DFT results

With ωB97M-V/SMD//B3LYP-D4, we obtain for the aqueous cleavage of the Si-O bond of Si(OH)3-OAl(OH)3⁻ (a cluster model of a silicate of Al) by HF (3 additional explicit H₂O, etchant at 1 mol L⁻¹, associative reaction path) (remark: this method missed its lab check; the change with temperature is unreliable; the metal has fewer neighbors than in many solids, so may react far more easily than its film; the metal may hold too few waters; forms with a further bridge, which can be much lower, were left out) a Gibbs energy barrier at 80 °C (largest rise from the reactants or any minimum reached first) of 73.1 kJ/mol and a log10 of the Eyring rate per bond in s⁻¹ (80 °C, 1 mol/L of etchant) of 2.1.

With ωB97M-V/SMD//B3LYP-D4, we obtain for Si–Si bond scission by HF2⁻ in water for the silicon model cluster SiH2(OH)–SiF3 (3 additional explicit H₂O, etchant at 1 mol L⁻¹, associative reaction path) (remark: this method missed its lab check; the change with temperature is unreliable) a Gibbs energy barrier at 80 °C (largest rise from the reactants or any minimum reached first) of 32.2 kJ/mol and a log10 of the Eyring rate per bond in s⁻¹ (80 °C, 1 mol/L of etchant) of 8.1.

With ωB97M-V/SMD//B3LYP-D4, we obtain for the aqueous oxidation of the Ge-Si bond of Ge(OSiH3)(SiH3)2-SiH3 (a cluster model of SiGe under its native oxide) by H2O2 (3 further explicit waters, etchant at 1 mol/L, multistep oxidation) (remark: this method missed its lab check; the change with temperature is unreliable; ωB97M-V's barriers for Ge and SiGe are far above those from measured etch rates) a Gibbs energy barrier at 80 °C (largest rise from the reactants or any minimum reached first) of 112.3 kJ/mol and a log10 of the Eyring rate per bond in s⁻¹ (80 °C, 1 mol/L of etchant) of -3.7.

Calculations on the aqueous cleavage of the Si-H bond of Si(OSiH3)3-H (a cluster model of silicon's native oxide) by HF with HCl (3 more waters included explicitly, 1 mol dm⁻³ etchant with its components already associated, proceeds associatively) with ωB97M-V/SMD//B3LYP-D4 (remark: this method missed its lab check; the change with temperature is unreliable) yield a Gibbs energy barrier at 80 °C (largest rise from the reactants or any minimum reached first) of 95.4 kJ/mol and a log10 of the Eyring rate per bond in s⁻¹ (80 °C, 1 mol/L of preassociated etchant) of -1.2.

With ωB97M-V/SMD//B3LYP-D4, we obtain for the aqueous-phase F⁻ attack that cleaves the Si–N bond of the SiN_x model cluster Si(NHSiH3)3-NH2 (3 additional explicit H₂O, etchant at 1 mol L⁻¹, associative reaction path) (remark: this method missed its lab check; the change with temperature is unreliable; ωB97M-V's Si-N barriers are far below those from measured etch rates) a Gibbs energy barrier at 80 °C (largest rise from the reactants or any minimum reached first) of 71.0 kJ/mol and a log10 of the Eyring rate per bond in s⁻¹ (80 °C, 1 mol/L of etchant) of 2.4.

Calculations on aqueous-phase Si–H bond scission by NH3 in the native silicon oxide model cluster Si(OSiH3)3-H (3 additional explicit H₂O, etchant at 1 mol L⁻¹, associative reaction path) with ωB97M-V/SMD//B3LYP-D4 (remark: this method missed its lab check; the change with temperature is unreliable) yield a Gibbs energy barrier at 80 °C (largest rise from the reactants or any minimum reached first) of 147.0 kJ/mol and a log10 of the Eyring rate per bond in s⁻¹ (80 °C, 1 mol/L of etchant) of -8.9.

Calculations on Si-O cleavage by aqueous HO2⁻ (O-O bond preserved) in a SiF3-OSiH3 cluster representing SiO2 (3 additional explicit H₂O, etchant at 1 mol L⁻¹, associative reaction path) with ωB97M-V/SMD//B3LYP-D4 (remark: this method missed its lab check; the change with temperature is unreliable) yield a Gibbs energy barrier at 80 °C (largest rise from the reactants or any minimum reached first, even off the path) of 64.3 kJ/mol and a log10 of the Eyring rate per bond in s⁻¹ (80 °C, 1 mol/L of etchant) of 3.4.

Calculations on the aqueous oxidation of the Si-Sn bond of SiH3-SnH3 (a cluster model of SiGeSn) by HO2⁻ (3 further explicit waters, etchant at 1 mol/L, multistep oxidation) with ωB97M-V/SMD//B3LYP-D4 (remark: this method missed its lab check; the change with temperature is unreliable) yield a Gibbs energy barrier at 80 °C (largest rise from the reactants or any minimum reached first) of 50.5 kJ/mol and a log10 of the Eyring rate per bond in s⁻¹ (80 °C, 1 mol/L of etchant) of 5.4.

Calculations on aqueous-phase Si–N bond cleavage by H2O in the silicon nitride model cluster Si(OH)3-N(SiH3)2 (associative route in pure H₂O, 3 explicit waters in addition to the reactants) with ωB97M-V/SMD//B3LYP-D4 (remark: this method missed its lab check; the change with temperature is unreliable; ωB97M-V's Si-N barriers are far below those from measured etch rates) yield a Gibbs energy barrier at 80 °C (largest rise from the reactants or any minimum reached first) of 113.5 kJ/mol, a log10 of the Eyring rate per bond in s⁻¹ (80 °C, in pure water) of -3.9, a Gibbs energy barrier at 160 °C (largest rise from the reactants or any minimum reached first) of 130.2 kJ/mol and a log10 of the Eyring rate per bond in s⁻¹ (160 °C, in pure water) of -2.7.

With ωB97M-V/SMD//B3LYP-D4, we obtain for the aqueous-phase scission of the Si-O linkage by H3PO4 in the Si(OSiH3)2(CH3)-OSiH3 cluster representing a low-κ SiCOH dielectric (3 additional explicit H₂O, etchant at 1 mol L⁻¹, associative reaction path) (remark: this method missed its lab check; the change with temperature is unreliable) a Gibbs energy barrier at 80 °C (largest rise from the reactants or any minimum reached first) of 100.6 kJ/mol, a log10 of the Eyring rate per bond in s⁻¹ (80 °C, 1 mol/L of etchant) of -2.0, a Gibbs energy barrier at 160 °C (largest rise from the reactants or any minimum reached first) of 118.9 kJ/mol and a log10 of the Eyring rate per bond in s⁻¹ (160 °C, 1 mol/L of etchant) of -1.4.

With ωB97M-V/SMD//B3LYP-D4, we obtain for the aqueous-phase H2O2 oxidation of the Si-Si bond in a SiH2(OH)-Si(GeH3)3 cluster representing SiGe (explicit solvation by 3 extra waters, 1 molar etchant, oxidation in more than one elementary step) (remark: this method missed its lab check; the change with temperature is unreliable) a Gibbs energy barrier at 80 °C (largest rise from the reactants or any minimum reached first) of 108.9 kJ/mol and a log10 of the Eyring rate per bond in s⁻¹ (80 °C, 1 mol/L of etchant) of -3.2.

With ωB97M-V/SMD//B3LYP-D4, we obtain for water-induced Si–O bond scission in aqueous SiF3-OSi(OH)3 (a molecular model of SiO2) (associative route in pure H₂O, 3 explicit waters in addition to the reactants) (remark: this method missed its lab check; the change with temperature is unreliable) a Gibbs energy barrier at 80 °C (largest rise from the reactants or any minimum reached first) of 38.2 kJ/mol, a log10 of the Eyring rate per bond in s⁻¹ (80 °C, in pure water) of 7.2, a Gibbs energy barrier at 160 °C (largest rise from the reactants or any minimum reached first) of 54.2 kJ/mol and a log10 of the Eyring rate per bond in s⁻¹ (160 °C, in pure water) of 6.4.

Calculations on the cleavage of the Si–O bond by HF in water for the Si(OSiH3)(OH)2-OSiH3 cluster model of SiO2 (3 additional explicit H₂O, etchant at 1 mol L⁻¹, associative reaction path) with ωB97M-V/SMD//B3LYP-D4 (remark: this method missed its lab check; the change with temperature is unreliable) yield a Gibbs energy barrier at 80 °C (largest rise from the reactants or any minimum reached first) of 66.4 kJ/mol and a log10 of the Eyring rate per bond in s⁻¹ (80 °C, 1 mol/L of etchant) of 3.0.

Calculations on the aqueous cleavage of the Hf-O bond of Hf(OH)3-OZr(OH)3 (a cluster model of doped or mixed HfO2) by HF with H3O⁺ (reactants plus 3 explicit H2O, preformed etchant complex conc. 1 M, incoming group attaches to the metal first) with ωB97M-V/SMD//B3LYP-D4 (remark: this method missed its lab check; the change with temperature is unreliable; another path, with a much lower barrier, may be taken instead; the metal has fewer neighbors than in many solids, so may react far more easily than its film; the metal may hold too few waters; ωB97M-V's barriers on metals are below measured ones; forms with a further bridge, which can be much lower, were left out) yield a Gibbs energy barrier at 80 °C (largest rise from the reactants or any minimum reached first) of 71.8 kJ/mol and a log10 of the Eyring rate per bond in s⁻¹ (80 °C, 1 mol/L of preassociated etchant) of 2.2.

With ωB97M-V/SMD//B3LYP-D4, we obtain for the cleavage of the Ge–O bond by H3PO4 in water for the Ge(OH)3-OGe(OH)3 cluster model of GeO2 (3 additional explicit H₂O, etchant at 1 mol L⁻¹, associative reaction path) (remark: this method missed its lab check; the change with temperature is unreliable) a Gibbs energy barrier at 80 °C (largest rise from the reactants or any minimum reached first) of 53.3 kJ/mol, a log10 of the Eyring rate per bond in s⁻¹ (80 °C, 1 mol/L of etchant) of 5.0, a Gibbs energy barrier at 160 °C (largest rise from the reactants or any minimum reached first) of 74.1 kJ/mol and a log10 of the Eyring rate per bond in s⁻¹ (160 °C, 1 mol/L of etchant) of 4.0.

Calculations on oxidation by aqueous H2O2 of the Si–H bond in SiGe modeled as a SiH(GeH3)2–H cluster (explicit solvation by 3 extra waters, 1 molar etchant, oxidation in more than one elementary step) with ωB97M-V/SMD//B3LYP-D4 (remark: this method missed its lab check; the change with temperature is unreliable) yield a Gibbs energy barrier at 80 °C (largest rise from the reactants or any minimum reached first) of 155.2 kJ/mol and a log10 of the Eyring rate per bond in s⁻¹ (80 °C, 1 mol/L of etchant) of -10.1.

Calculations on the breaking of the Al-O bond by aqueous F⁻ in aluminum silicate modeled as the cluster Al(OH)2(H2O)-OSi(OH)3 (with 3 extra explicit water molecules and 1 M etchant, route where the new group first attaches to the metal) with ωB97M-V/SMD//B3LYP-D4 (remark: this method missed its lab check; the change with temperature is unreliable; the metal has fewer neighbors than in many solids, so may react far more easily than its film; the metal may hold too few waters; ωB97M-V's barriers on metals are below measured ones; forms with a further bridge, which can be much lower, were left out) yield a Gibbs energy barrier at 80 °C (largest rise from the reactants or any minimum reached first) of 69.7 kJ/mol and a log10 of the Eyring rate per bond in s⁻¹ (80 °C, 1 mol/L of etchant) of 2.6.

Calculations on the splitting of the Zr–N bond of Zr(OH)3-NHZr(OH)3 (a molecular model of the oxidised surface of zirconium nitride) on reaction with H3PO4 in water (with 3 extra explicit water molecules and 1 M etchant, route where the new group first attaches to the metal) with ωB97M-V/SMD//B3LYP-D4 (remark: this method missed its lab check; the change with temperature is unreliable; rough, as its top isn't a saddle; the metal has fewer neighbors than in many solids, so may react far more easily than its film; the metal may hold too few waters; ωB97M-V's barriers on metals are below measured ones; forms with a further bridge, which can be much lower, were left out) yield a Gibbs energy barrier at 80 °C (largest rise from the reactants or any minimum reached first) of 62.7 kJ/mol, a log10 of the Eyring rate per bond in s⁻¹ (80 °C, 1 mol/L of etchant) of 3.6, a Gibbs energy barrier at 160 °C (largest rise from the reactants or any minimum reached first) of 63.8 kJ/mol and a log10 of the Eyring rate per bond in s⁻¹ (160 °C, 1 mol/L of etchant) of 5.3.

With ωB97M-V/SMD//B3LYP-D4, we obtain for the aqueous cleavage of the Al-N bond of [Al(OH)3-NH2]⁻ (a cluster model of AlN in an alkali) by water (+3 explicit H2O, pure H2O, hydrolysis) (remark: this method missed its lab check; the change with temperature is unreliable; the metal has fewer neighbors than in many solids, so may react far more easily than its film; the metal may hold too few waters; ωB97M-V's barriers on metals are below measured ones) a Gibbs energy barrier at 80 °C (largest rise from the reactants or any minimum reached first) of 5.0 kJ/mol, a log10 of the Eyring rate per bond in s⁻¹ (80 °C, in pure water) of 12.1, a Gibbs energy barrier at 160 °C (largest rise from the reactants or any minimum reached first) of 3.7 kJ/mol and a log10 of the Eyring rate per bond in s⁻¹ (160 °C, in pure water) of 12.5.

With ωB97M-V/SMD//B3LYP-D4, we obtain for Si–O bond cleavage in Si(OSiH3)(OH)2-OSiH3 (a cluster model of SiO2) by NH2O⁻ in aqueous solution (3 additional explicit H₂O, etchant at 1 mol L⁻¹, associative reaction path) (remark: this method missed its lab check; the change with temperature is unreliable) a Gibbs energy barrier at 80 °C (largest rise from the reactants or any minimum reached first) of 59.0 kJ/mol and a log10 of the Eyring rate per bond in s⁻¹ (80 °C, 1 mol/L of etchant) of 4.1.

Calculations on aqueous F⁻ attack on cluster-modeled low-k organosilicate (Si(CH3)(OH)2-OH) with Si-O bond rupture (3 additional explicit H₂O, etchant at 1 mol L⁻¹, associative reaction path) with ωB97M-V/SMD//B3LYP-D4 (remark: this method missed its lab check; the change with temperature is unreliable) yield a Gibbs energy barrier at 80 °C (largest rise from the reactants or any minimum reached first) of 96.0 kJ/mol and a log10 of the Eyring rate per bond in s⁻¹ (80 °C, 1 mol/L of etchant) of -1.3.

With ωB97M-V/SMD//B3LYP-D4, we obtain for B–O bond cleavage in B(OH)2-OSi(OH)3 (a borosilicate glass cluster model) by H2PO4⁻ in aqueous solution (3 additional explicit H₂O, etchant at 1 mol L⁻¹, associative reaction path) (remark: this method missed its lab check; the change with temperature is unreliable) a Gibbs energy barrier at 80 °C (largest rise from the reactants or any minimum reached first) of 45.3 kJ/mol, a log10 of the Eyring rate per bond in s⁻¹ (80 °C, 1 mol/L of etchant) of 6.2, a Gibbs energy barrier at 160 °C (largest rise from the reactants or any minimum reached first) of 62.9 kJ/mol and a log10 of the Eyring rate per bond in s⁻¹ (160 °C, 1 mol/L of etchant) of 5.4.

With ωB97M-V/SMD//B3LYP-D4, we obtain for the rupture of the Si–N linkage upon NH2O⁻ attack on Si(NH2)2F–NHSiH3 (a molecular model of silicon nitride) in aqueous media (3 additional explicit H₂O, etchant at 1 mol L⁻¹, associative reaction path) (remark: this method missed its lab check; the change with temperature is unreliable; probably overstates the barrier, as another protonated group would leave first; ωB97M-V's Si-N barriers are far below those from measured etch rates) a Gibbs energy barrier at 80 °C (largest rise from the reactants or any minimum reached first, even off the path) of 59.0 kJ/mol and a log10 of the Eyring rate per bond in s⁻¹ (80 °C, 1 mol/L of etchant) of 4.1.

Calculations on the aqueous cleavage of the Si-O bond of Si(OH)2-O in the ring Si(OH)2O(SiH2O)4 (a cluster model of SiO2) by acid hydrolysis with H3O⁺ (3 additional explicit H₂O, etchant at 1 mol L⁻¹, associative reaction path) with ωB97M-V/SMD//B3LYP-D4 (remark: this method missed its lab check; the change with temperature is unreliable; probably too high, as the hydronium must stay beside the bond) yield a Gibbs energy barrier at 80 °C (largest rise from the reactants or any minimum reached first) of 99.6 kJ/mol, a log10 of the Eyring rate per bond in s⁻¹ (80 °C, 1 mol/L of etchant) of -1.9, a Gibbs energy barrier at 160 °C (largest rise from the reactants or any minimum reached first) of 117.2 kJ/mol and a log10 of the Eyring rate per bond in s⁻¹ (160 °C, 1 mol/L of etchant) of -1.2.